DFT results

As2BiMg4O12Sb [Amm2] by r2SCAN+D4 (remark: doubtful: the cell and its end members may not have kept one structure) => excess enthalpy over a mechanical mixture of Cmcm Mg2BiAsO6 and Cmcm Mg2SbAsO6 -2.349 meV atom⁻¹